Computed values

When orthorhombic Fe₅Ni₆Ge (Immm, #71) is calculated with LDA (VWN), the density of states within about 0.4 eV of the Fermi energy is 0.917 states/eV per atom, the DOS spin polarization near EF is -41.27 % and the largest local magnetic moment (spin contribution) is 2.599 μB.
We ran rVV10 on tetragonal CaVMnP₂ (I4̄m2, #119) (remark: doubtful: it relaxed to a cell whose proportions differ from the given one's by over 8%) and found that its total magnetic moment per atom is 0.29 μ_B/atom.
We ran HSE on trigonal Sr₃RuFe₂S₉ (P3̄m1, #164) (remark: doubtful) and found that its largest local magnetic moment (spin contribution) is 3.664 μB.
When orthorhombic manganese metagermanate (Cmcm, #63) is calculated with r²SCAN (remark: not the ground state), the a is 2.855 angstrom, the unit cell dimension b is 9.648 angstrom, the cell length c is 7.023 angstrom, the D_calc is 6.029 g cm⁻³ and the mean nearest-neighbor separation is 1.958 angstrom. In experiments on MnGeO3 (orthopyroxene, Pbca), the density is 4.777 g/cm³ (calculated from lattice constants, X-ray diffraction).
We ran SOGGA on orthorhombic germanium carbide (Imm2, #44) (constrained to the SiC lattice) and found that its density of states within about 0.2 eV of the Fermi energy is 0.164 states/eV per atom.
When cubic TiCoPtAl (F4̄3m, #216) (+2.4% [001] uniaxial strain) is calculated with PET-OMat-S (machine-learned potential), the elastic strain energy is 2.007 meV atom⁻¹ and the stress along the uniaxial loading direction (positive for tension) is 1.398 GPa.
When trigonal PoAsBr (P3m1, #156) is calculated with rev-vdW-DF2 (remark: doubtful: the gap is so narrow that the bands may be inverted), the average electron effective mass is 0.23 m0.
We ran r²SCAN on orthorhombic MnFe₄Pt₃ (Pmm2, #25) (constrained to the MnFe₄Ni₃ lattice) (remark: doubtful) and found that its density of states within about 0.2 eV of the Fermi energy is 0.699 states/eV per atom, its DOS spin polarization near EF is -19.71 % and its largest local magnetic moment (spin contribution) is 2.747 μB.